Within transition-state theory on PBEsol with r2SCAN+rVV10's prefactor, a single W adatom on the Cu(100) surface whose outermost layer is one-quarter Zn (remark: not checked against measurements; the adatom is metastable, as it's lower once it enters or rearranges the surface; functionals disagree on its spin; the added element's arrangement is assumed) is found to have an adatom hop rate per path along the easy diffusion direction at 25 °C of 0.00019 s⁻¹, an adatom hop rate per path along the easy diffusion direction at 100 °C of 0.32 s⁻¹, an adatom hop rate per path along the easy diffusion direction at 250 °C of 1600 s⁻¹ and an adatom hop rate per path along the easy diffusion direction at 400 °C of 180000 s⁻¹.